| Compound | Symmetry | System | Functional | Result |
|---|---|---|---|---|
| O5SbTa | P4/n, No. 85 | - | r²SCAN+D3(BJ) | lowest ω_opt(Γ) (< 0 if imaginary) 62.92 cm-1; average high-frequency dielectric constant 4.371; orientationally averaged refractive index in the long-wavelength limit 2.091; birefringence (n_e − n_o) 0.023 |
| cinnabar-type HgSe | - | ε_biax = -1.5% in the (11-20) plane | rVV10 | lowest ω_opt(Γ) (< 0 if imaginary) 30.39 cm-1 |